crystal  symmetry  case  theory  result
rock-salt TiN  Fm-3m  -  DFT (PBEsol)  electronic density of states near the Fermi level (within about 0.4 eV) 0.406 states/eV per atom
tetragonal UCu2Ge2  I4/mmm, tetragonal  substitutional hafnium on the uranium site, substitution level 1/5  DFT (PBEsol)  electronic density of states near the Fermi level (within about 0.4 eV) 1.164 states/eV per atom; spin polarisation near the Fermi level 65.55 %; net magnetic moment of the simulation cell (spin only) 10.58 μB; highest spin magnetic moment among all atomic sites 2.141 μB
VPd5As  P4/mmm  Sn substituting for As, 1 in 4  HSE03  electronic density of states near the Fermi level (within about 0.4 eV) 0.251 states/eV per atom; spin polarisation near the Fermi level 33.93 %; net magnetic moment of the simulation cell (spin only) 8.055 μB; highest spin magnetic moment among all atomic sites 2.002 μB
tetragonal MoCo8  I4/mmm, tetragonal  -  r2SCAN meta-GGA  electronic density of states near the Fermi level (within about 0.4 eV) 1.003 states/eV per atom; spin polarisation near the Fermi level -28.36 %; highest spin magnetic moment among all atomic sites 1.809 μB
cubic MgCu5  F-43m, cubic  neutral copper vacancy defect (6-fold site), 48-site supercell  HSE12  electronic density of states near the Fermi level (within about 0.4 eV) 0.253 states/eV per atom
hexagonal Au2Cu  P-62m, hexagonal  neutral interstitial nitrogen atom, 27-site supercell  DFT-LDA  electronic density of states near the Fermi level (within about 0.4 eV) 0.304 states/eV per atom
monoclinic Sn6Ge9Si  Cm, monoclinic  neutral tin self-interstitial, 32-site supercell  rMS-RPBEl  electronic density of states near the Fermi level (within about 0.4 eV) 0.153 states/eV per atom
triclinic CrRu5  P1, triclinic  -  SOGGA  electronic density of states near the Fermi level (within about 0.4 eV) 0.891 states/eV per atom